DFT results

At the r²SCAN level, NaPt2B2 in Fddd shows a magnetic moment of 0.00 μ_B/atom.
At the r²SCAN level, SrEuFe4P4 in P4/mmm shows a magnetic moment of 0.00 μ_B/atom.
According to r²SCAN, TiPd2Al3 in P4/mmm, tetragonal has a magnetic moment of 0.00 μ_B/atom.
According to r2SCAN+U, NiFe3O5F in P2_1/c, monoclinic has a magnetic moment of 0.00 μ_B/atom.
At the r2SCAN+U level, Na4NiPd3F12 in R3, rhombohedral shows a magnetic moment of 0.00 μ_B/atom.
According to r²SCAN, LaPd3Pb2 in P6/mmm, hexagonal has a magnetic moment of 0.00 μ_B/atom.
According to r2SCAN+U, CoICl in I2_12_12_1, orthorhombic has a magnetic moment of 0.00 μ_B/atom.
According to r²SCAN, Ca(BF4)2 in P2_1, monoclinic has a magnetic moment of 0.00 μ_B/atom.
According to r²SCAN, Mn2NiBi2 in P63mc has a magnetic moment of 1.63 μ_B/atom.
According to r²SCAN, ScZnIn in P6_3mc, hexagonal has a magnetic moment of 0.00 μ_B/atom.
At the r2SCAN+rVV10 level, BiTeClO2(TeO3) in Cm, monoclinic shows a magnetic moment of 0.00 μ_B/atom.
According to r2SCAN+rVV10, Ta2HgAs in P4/nmm has a magnetic moment of 0.00 μ_B/atom.
According to r²SCAN, AgBiS2 in P3_121, trigonal has a magnetic moment of 0.00 μ_B/atom.
At the r²SCAN level, Sm2MnFeO6 in P2_1/c, monoclinic (remark: 4f moments left out) shows a magnetic moment of 0.00 μ_B/atom.
At the r²SCAN level, Lu5Pd2Sb in I4/mcm shows a magnetic moment of 0.00 μ_B/atom.
According to r2SCAN+rVV10, Tl2AgSbSe4 in C2/c has a magnetic moment of 0.00 μ_B/atom.
At the r²SCAN level, Na2Be2AsP in P4mm, tetragonal shows a magnetic moment of 0.00 μ_B/atom.
According to GGA-PBE, YB3C3 in Pmma has a magnetic moment of 0.00 μ_B/atom.
At the r²SCAN level, Heusler Pd2TiSn in Fm-3m shows a magnetic moment of 0.00 μ_B/atom.
According to HSE, RbTlO in C2/m, monoclinic has a magnetic moment of 0.00 μ_B/atom.
According to r²SCAN, NbAuAl in P4_122, tetragonal has a magnetic moment of 0.00 μ_B/atom.
At the GGA-PBE level, orthorhombic FeS2 shows a magnetic moment of 0.00 μ_B/atom.
According to r²SCAN, MnPdAl in P63/mmc has a magnetic moment of 1.34 μ_B/atom.
At the GGA-PBEsol level, LiLa2NiO6 in R-3 shows a magnetic moment of 0.10 μ_B/atom.
At the r²SCAN level, LaPt2Al in I4_1/amd, tetragonal shows a magnetic moment of 0.00 μ_B/atom.
At the r2SCAN+U level, CsVF3 in P6_3/mmc, hexagonal shows a magnetic moment of 0.00 μ_B/atom.
According to r2SCAN+D4, Pt2TeCl6 in P-1 has a magnetic moment of 0.00 μ_B/atom.
At the optB86b-vdW level, Bi4GeTe7 in P-3m1 shows a magnetic moment of 0.00 μ_B/atom.
At the r2SCAN+rVV10 level, Bi2MnO6 in P-31m, trigonal shows a magnetic moment of 0.00 μ_B/atom.
At the r²SCAN level, Ba5Fe2Po2O6 in I4/mmm, tetragonal shows a magnetic moment of 0.00 μ_B/atom.
At the r²SCAN level, Fe3CoIr2Si2 in P-4m2, tetragonal shows a magnetic moment of 1.37 μ_B/atom.
At the r²SCAN level, VZn3Ga3 in R-3m, rhombohedral shows a magnetic moment of 0.00 μ_B/atom.